DFT results

Compound & Space group & Case & Method & Remark & Formation energy [eV] \\
\hline
Ta$_{2}$NbB$_{6}$ (tantalum niobium boride) & P$\bar{3}$1m & neutral missing B atom, 27-atom supercell, referenced to the pure elements & PBEsol & - & 0.0 \\
rhombohedral lanthanum cobaltite & - & neutral missing La atom, 40-atom supercell, referenced to the pure elements & r2SCAN & doubtful: the cells may be in different spin or electronic states, so their differences needn't come from the stated change & 10.8 \\
Ga$_{3}$Al$_{5}$As$_{8}$ (gallium aluminum arsenide) & Cm & neutral As-on-Ga antisite defect (site 2 of 2), 64-atom supercell, referenced to the pure elements & HSE06 & doubtful: it includes the strain energy of another functional's geometry & 2.5 \\
LaZrGe (lanthanum zirconium germanide) & P4/nmm & neutral Zr-on-La antisite defect, 24-atom supercell, referenced to the pure elements & r2SCAN+SOC & doubtful: it includes the strain energy of another functional's geometry & 0.6 \\